Computed values

r²SCAN predicts that Nb3Mo2VC2N4 (Cm) has an enthalpy of formation of -0.7 eV atom⁻¹.

M05-2X predicts that Rb$_{2}$PbCl$_{4}$ (No. 12) has a calculated smallest valence-to-conduction band gap at the same k-point of 6.967 eV.

HSE03 gives Sn$_{5}$SSe$_{3}$Te (No. 107) (uniaxially strained by +2% along [001]) a calculated smallest valence-to-conduction band gap at the same k-point of 0.280 eV.

SevenNet-l3i5 (machine-learned potential) gives ZrPd$_{8}$ (No. 139) (remark: without LO-TO splitting) a highest Γ-point phonon frequency of 190 cm-1.